{"formula": "H in-diffusion at the Al-terminated (110) surface of γ-TiAl", "case": "indices of the four-atom cell, the most weakly bound atom of an adsorbed layer of 10.2 H atoms/nm² (7 per cell), with the others left on the surface, from its most stable site on the surface to that up to 2.15 Å deep, no tunneling", "xc": "BEEF-vdW + harmonic transition-state theory on rescaled rev-vdW-DF2 geometries and vibrations", "remark": "not checked against measurements; rough, as the saddle is mainly a motion of other atoms", "log₁₀ k (T = 200 °C, k in s⁻¹)": 0.1, "log₁₀ k (T = 300 °C, k in s⁻¹)": 2.3, "log₁₀ k (T = 400 °C, k in s⁻¹)": 3.9}
{"formula": "inward diffusion of F at the Al-terminated Al3Ti(110) surface", "case": "1.4 F atoms/nm², from its most stable site up to 2.15 Å deep to that 2.15 to 5 Å deep", "xc": "r2SCAN+rVV10 + harmonic transition-state theory on rescaled rev-vdW-DF2 geometries and vibrations", "remark": "not checked against measurements", "log₁₀ k (T = 200 °C, k in s⁻¹)": 8.8, "log₁₀ k (T = 300 °C, k in s⁻¹)": 9.5, "log₁₀ k (T = 400 °C, k in s⁻¹)": 9.9}
{"formula": "amorphous-phase ZrSiO₄", "case": "reaction Si-O + H2 → Si-H + H-O of one molecule with one Si-O bond, attack on Si with 4 O ligands, at one bond of length 1.59 Å selected for a low TS, leaving O attached to 1 Si and 1 Zr at 126° relative to the bond", "xc": "transition-state theory on r2SCAN+rVV10", "remark": "not checked against measurements; a learned potential made the glass; other bonds change too; the search is unsure in glasses with a metal; the highest of 2 saddles; the attacked bond doesn't fully break; no tunnelling or back reaction", "log10 of the first-order rate constant in s⁻¹ at 400 °C for a molecule adjacent to the bond": 1.6, "log10 of the reaction rate per bond in s⁻¹ at 400 °C, in equilibrium with the gas at 1 bar": -5.3, "log10 of the first-order rate constant in s⁻¹ at 900 °C for a molecule adjacent to the bond": 5.9, "log10 of the reaction rate per bond in s⁻¹ at 900 °C, in equilibrium with the gas at 1 bar": -0.3}
{"formula": "amorphous-phase WO₃", "case": "reaction W-O + H2 → W-H + H-O of one molecule with one W-O bond, a single typical 1.83 Å bond between the attacked W (bound to 6 O) and the leaving O (bound to 2 W, bond angle 112°)", "xc": "transition-state theory on r2SCAN+rVV10", "remark": "not checked against measurements; a learned potential made the glass; its cells are open ones, with large voids; the search is unsure in glasses with a metal; reducing the cations instead may be far more favourable; the attacked bond doesn't fully break; no tunnelling or back reaction", "log10 of the first-order rate constant in s⁻¹ at 400 °C for a molecule adjacent to the bond": -3.8, "log10 of the reaction rate per bond in s⁻¹ at 400 °C, in equilibrium with the gas at 1 bar": -6.3, "log10 of the first-order rate constant in s⁻¹ at 900 °C for a molecule adjacent to the bond": 1.6, "log10 of the reaction rate per bond in s⁻¹ at 900 °C, in equilibrium with the gas at 1 bar": -0.9}
{"formula": "F diffusion away from the bulk at the Sc-terminated ScSi(010) surface", "case": "axes c < a < b, the most weakly bound atom of an adsorbed layer of 5.2 F atoms/nm² (3 per cell), with the others left on the surface, from its most stable site up to 2.15 Å deep to that on the surface", "xc": "rev-vdW-DF2 + harmonic transition-state theory", "remark": "not checked against measurements; a lower route may have been missed; the saddle leads to a state with another adatom moved", "log₁₀ k (T = 200 °C, k in s⁻¹)": 10.6, "log₁₀ k (T = 300 °C, k in s⁻¹)": 11.0, "log₁₀ k (T = 400 °C, k in s⁻¹)": 11.3}
{"formula": "outward diffusion of H at the Al-terminated NiAl(100) surface", "case": "1.5 H atoms/nm², from its most stable site 2.15 to 4.3 Å deep to that up to 2.15 Å deep, no tunneling", "xc": "BEEF-vdW + harmonic transition-state theory on rescaled rev-vdW-DF2 geometries and vibrations", "remark": "not checked against measurements", "log₁₀ k (T = 200 °C, k in s⁻¹)": 8.7, "log₁₀ k (T = 300 °C, k in s⁻¹)": 9.5, "log₁₀ k (T = 400 °C, k in s⁻¹)": 10.1}
{"formula": "B out-diffusion at the Nb(110) surface", "case": "1.6 boron atoms per square nanometer, reaching the best surface site from the best buried site no deeper than 2.15 Å", "xc": "rev-vdW-DF2 + harmonic transition-state theory", "remark": "not checked against measurements", "log₁₀ k (T = 200 °C, k in s⁻¹)": 3.2, "log₁₀ k (T = 300 °C, k in s⁻¹)": 5.0, "log₁₀ k (T = 400 °C, k in s⁻¹)": 6.2}
{"formula": "out-diffusion of N toward the ferromagnetic Ni(111) surface", "case": "2.1 nitrogen atoms per square nanometer, reaching the best surface site from the best buried site no deeper than 2.15 Å", "xc": "rev-vdW-DF2 + harmonic transition-state theory", "remark": "this method missed its lab check", "log₁₀ k (T = 200 °C, k in s⁻¹)": 7.4, "log₁₀ k (T = 300 °C, k in s⁻¹)": 8.4, "log₁₀ k (T = 400 °C, k in s⁻¹)": 9.1}
{"formula": "H diffusion in Rh toward the stepped (211) surface", "case": "H adlayer at 9.9 atoms nm⁻², 7 per cell, its weakest-bound atom from the most stable site 2.15–4.3 Å deep to the most stable site no deeper than 2.15 Å, other adatoms left on the surface, no tunneling", "xc": "RPBE + harmonic transition-state theory on rescaled rev-vdW-DF2 geometries and vibrations", "remark": "not checked against measurements", "log₁₀ k (T = 200 °C, k in s⁻¹)": 8.4, "log₁₀ k (T = 300 °C, k in s⁻¹)": 9.1, "log₁₀ k (T = 400 °C, k in s⁻¹)": 9.7}
{"formula": "outward diffusion of O at the Co/Si-terminated CoSi(100) surface", "case": "the most weakly bound atom of an adsorbed layer of 10.3 O atoms/nm² (8 per cell), with the others left on the surface, from its most stable site up to 2.15 Å deep to that on the surface", "xc": "RPBE + harmonic transition-state theory on rescaled rev-vdW-DF2 geometries and vibrations", "remark": "not checked against measurements; the highest saddle may be that of a move along the surface; the saddle leads to a state with another adatom moved", "log₁₀ k (T = 200 °C, k in s⁻¹)": 10.6, "log₁₀ k (T = 300 °C, k in s⁻¹)": 11.1, "log₁₀ k (T = 400 °C, k in s⁻¹)": 11.4}
{"formula": "inward diffusion of N at the Ru(10-11) surface", "case": "1.5 N atoms/nm², from its most stable site on the surface to that up to 2.15 Å deep", "xc": "BEEF-vdW + harmonic transition-state theory on rescaled rev-vdW-DF2 geometries and vibrations", "remark": "the same calculation in rev-vdW-DF2 missed its lab check", "log₁₀ k (T = 200 °C, k in s⁻¹)": -10.1, "log₁₀ k (T = 300 °C, k in s⁻¹)": -6.2, "log₁₀ k (T = 400 °C, k in s⁻¹)": -3.4}
{"formula": "H diffusion into the Mo(111) surface", "case": "at 9.7 H nm⁻² (5 in the cell), for the most weakly bound adatom with the others left on the surface: lowest-energy surface site → lowest-energy site down to 2.15 Å, tunneling ignored", "xc": "rev-vdW-DF2 + harmonic transition-state theory", "remark": "not checked against measurements", "log₁₀ k (T = 200 °C, k in s⁻¹)": -0.2, "log₁₀ k (T = 300 °C, k in s⁻¹)": 2.1, "log₁₀ k (T = 400 °C, k in s⁻¹)": 3.7}
{"formula": "amorphous Zn2SiO4", "case": "reaction Si-O + CH3OH → Si-OCH3 + H-O of one molecule with one Si-O bond, at one 1.66 Å bond picked as typical, with the attacked Si bonded to 4 O, and the leaving O to 2 Si and 1 Zn at angles of 120° and 121° to the bond", "xc": "transition-state theory on r2SCAN+rVV10", "remark": "not checked against measurements; a learned potential made the glass; other bonds change too; the search is unsure in glasses with a metal; includes the molecule's move from another atom, where it may react more easily; a higher saddle may lie on the way; no tunnelling or back reaction", "log10 of the first-order rate constant in s⁻¹ at 400 °C for a molecule adjacent to the bond": 8.0, "log10 of the first-order rate constant in s⁻¹ at 900 °C for a molecule adjacent to the bond": 10.3}
{"formula": "O out-diffusion at the Pd(111) surface", "case": "O coverage 5.0 atoms/nm² (3 per cell), most weakly bound atom moving from its most stable subsurface site (depth ≤ 2.15 Å) to its most stable surface site, the rest staying adsorbed", "xc": "BEEF-vdW + harmonic transition-state theory on rescaled rev-vdW-DF2 geometries and vibrations", "remark": "not checked against measurements", "log₁₀ k (T = 200 °C, k in s⁻¹)": 11.9, "log₁₀ k (T = 300 °C, k in s⁻¹)": 12.1, "log₁₀ k (T = 400 °C, k in s⁻¹)": 12.2}
{"formula": "O migration toward the Al/Co-terminated (110) face of CoAl from just beneath it", "case": "O coverage 4.4 atoms/nm² (3 per cell), most weakly bound atom moving from its most stable subsurface site (depth ≤ 2.15 Å) to its most stable surface site, the rest staying adsorbed", "xc": "BEEF-vdW + harmonic transition-state theory on rescaled rev-vdW-DF2 geometries and vibrations", "remark": "not checked against measurements; a lower route may have been missed; the saddle leads to a state with another adatom moved", "log₁₀ k (T = 200 °C, k in s⁻¹)": 7.0, "log₁₀ k (T = 300 °C, k in s⁻¹)": 8.0, "log₁₀ k (T = 400 °C, k in s⁻¹)": 8.7}
{"formula": "amorphous InGaZnO4", "case": "reaction In-O + H2S → In-SH + H-O of one molecule with one In-O bond, at one 2.19 Å bond picked as typical, with the attacked In bonded to 6 O, and the leaving O to 4 In at angles of 108°, 112° and 139° to the bond", "xc": "transition-state theory on r2SCAN+rVV10", "remark": "not checked against measurements; a learned potential made the glass; other bonds change too; the search is unsure in glasses with a metal; the attacked bond doesn't fully break; no tunnelling or back reaction", "log10 of the first-order rate constant in s⁻¹ at 400 °C for a molecule adjacent to the bond": 10.9, "log10 of the reaction rate per bond in s⁻¹ at 400 °C, in equilibrium with the gas at 1 bar": -16.2, "log10 of the first-order rate constant in s⁻¹ at 900 °C for a molecule adjacent to the bond": 11.9, "log10 of the reaction rate per bond in s⁻¹ at 900 °C, in equilibrium with the gas at 1 bar": -7.4}